Simulation summary

VASP (LDA) run on In displaced from its lattice site in GaP at −1% strain finished: displacement threshold = 13.5 eV, energy of the Frenkel pair = 5.90 eV, barrier against return = 0.419 eV, pair's relaxation volume = -5.34 Å³
VASP (LDA) run on Si displaced from its lattice site in GaSb at −2% strain finished: displacement threshold = 5.68 eV, barrier against return = 0.667 eV, pair's relaxation volume = -13.9 Å³
VASP (LDA) run on knock-on displacement of thallium in GaAs finished: displacement threshold = 12.0 eV, least electron energy that displaces = 673 keV, energy of the Frenkel pair = 5.04 eV, pair's relaxation volume = -3.33 Å³
VASP (LDA) run on Al displaced from its lattice site in GaP at +1% strain finished: displacement threshold = 8.99 eV, energy of the Frenkel pair = 5.01 eV, barrier against return = 0.496 eV, pair's relaxation volume = -2.39 Å³